{"formula": "m-ZrO2", "case": "Ta–H defect pair (Ta_Zr–H_i), charge +1, spin 1/2, about C1 symmetry, nucleus: Zr with 7 O at 2.05 to 2.25 Å, 3.4 Å from the atom with the most spin", "xc": "r2SCAN on HSE06 geometries", "remark": "not checked against measurements; this charge is never the stable one", "quadrupole interaction constant eQV_zz/h for zirconium-91 [MHz]": -25.5}